Calculated properties

## clean β-Ga2O3(010) slab, surface Ga atom (bonded to 5 O; 1.7 Å below the adsorbate-free surface's top heavy atom) beside reacted GaMe3 (split into C2H6Ga (on O) and CH3 (on Ga)), surface coverage 0.73 nm⁻²
r²SCAN ΔSCF on r²SCAN+rVV10 geometries results
remark: its lab check passed, but had no case like this; the surface is metastable, as it has a lower form; its calibration, in a metal, may not carry over; other products may be lower
Ga 2p3/2 BE (vs. E_vac of the adsorbate-free surface, one-point calibration to experiment): 1123.46 eV